First-principles data

DFT (PBEsol) predicts that WSi<sub>2</sub> [Pnma, No. 62] has a calculated band gap of 0.00 eV. In experiments on WSi2 (hexagonal, P6222), the band gap is 0.4 eV (film, thermal gap from intrinsic region above 800 K, metastable phase, sheet resistivity vs temperature).
BEEF-vdW gives CuPtBa<sub>2</sub> [R3m, No. 160] a calculated band gap of 0.00 eV.
DFT (PBEsol) predicts that HgAuS [Cmcm, No. 63] has a calculated band gap of 0.00 eV.
rVV10 predicts that ZrIrTe<sub>4</sub> [P2/m, No. 10] has a calculated band gap of 0.00 eV.
HSE06 hybrid DFT predicts that rhombohedral FeLaO<sub>3</sub> [R-3c, No. 167] (+1% [11-20] uniaxial strain) (remark: doubtful: the cells may differ in a second way, such as a distortion that only some of them made, so their differences needn't come from the stated change) has a calculated band gap of 1.86 eV.
HSE06 hybrid DFT predicts that Ti<sub>2</sub>Sc<sub>3</sub>N<sub>4</sub> [R-3m, No. 166] has a calculated band gap of 0.00 eV.
HSE06 hybrid DFT predicts that AlCuF<sub>6</sub> [P-3, No. 147] ((0001) in-plane biaxial strain of -1.6%) (remark: doubtful) has a calculated band gap of 3.54 eV.
TASK predicts that Zn<sub>2</sub>CdSeTe<sub>2</sub> [P3m1, No. 156] (ε = +1.5% along [11-20], all other strain components zero) has a calculated band gap of 1.36 eV.